DFT results

crystal; case; theory; remark; E_slab+ads − E_slab − E_ads,free [eV]
Zr(NMe2)4 adsorbed on Ru(0001), with a full layer of H in fcc hollows; coverage 0.99 per nm², intact; rev-vdW-DF2; "not checked against measurements; partly dissociated, with a bond stretched by over 18%; a bond of the surface opens"; -1.47